According to HSE06, Mo2STe3 (space group #44) (-0.5% biaxial strain in the (010) plane) has a calculated smallest direct gap of 1.047 eV. According to PBE, AuCuSn2 (space group #156) (-3.6% biaxial strain in the (0001) plane, other dimensions held) has a density of states within about 0.4 eV of the Fermi level of 0.327 states/eV per atom, an energy relative to the unstrained cell of 35.08 meV/atom and a mean in-plane stress, positive in tension of -7.885 GPa. At the r²SCAN+rVV10 level, InSbTe3 (space group #160) (on the lattice of BiSbTe3) (remark: doubtful: the gap is so narrow that the bands may be crossed or inverted) shows a calculated smallest direct gap of 0.666 eV. According to LDA, γ-GaSe (space group R3m) has a shear modulus (Hill average) of 19.20 GPa and a Young's modulus (Hill average) of 47.86 GPa. According to PW91, RuIrGe (space group P63/mmc) has an energy of formation of 0.04 eV/atom. According to LAK, MoSe2Te2W (space group #187) (remark: doubtful: it includes the strain energy of another functional's geometry) has an energy of formation of -0.32 eV/atom. At the PBE+D3(BJ) level, 1T-SnSe2 (space group P-3m1) (+2.25% uniaxial strain along [11-20], other dimensions held) (remark: without LO-TO splitting) shows a top optical phonon of 235 cm-1. In experiments on unstrained C (lonsdaleite (hexagonal diamond), P63/mmc), the density is 3.51 g/cm³ (calculated density). According to rev-vdW-DF2, carbon (C) (space group #166) (-1% biaxial strain in the (0001) plane) has a lattice constant a of 2.444 Å, a lattice constant c of 20.24 Å, a density of 2.287 g/cm³, a mean distance to the nearest neighbour of 1.411 Å, a shortest distance from C to its first shell of neighbours of 1.411 Å and a longest distance from C to its first shell of neighbours of 1.411 Å. At the PBE level, H2NbSc (space group #47) (+2.4% uniaxial strain along [100]) shows a lattice constant a of 3.142 Å, a lattice constant b of 3.079 Å, a lattice constant c of 4.881 Å, a density of 4.918 g/cm³, a mean distance to the nearest neighbour of 1.958 Å and a shortest distance from Nb to its first shell of neighbours of 1.937 Å. Measurements on PdTe2 (CdI2 type, P-3m1) at ambient pressure find a density of 8.29 g/cm³ (polycrystal). At the PBEsol level, PdTe2 (space group Pa-3) (at 3 GPa) shows a lattice constant a of 6.532 Å, a density of 8.619 g/cm³, a mean distance to the nearest neighbour of 2.697 Å, a shortest distance from Te to its first shell of neighbours of 2.697 Å, a longest distance from Te to its first shell of neighbours of 2.961 Å and a change in volume of -2.943 %. At the r2SCAN level, monoclinic barium bismuthate (space group #12) (+1.5% biaxial strain in the (001) plane, other dimensions held) shows a mean distance to the nearest neighbour of 2.281 Å, a shortest distance from Bi to its first shell of neighbours of 2.149 Å and a longest distance from Bi to its first shell of neighbours of 2.330 Å. According to SevenNet-0 (machine-learned potential), Hf3O8Zr (space group #121) has a volume of 11.4 Å³/atom.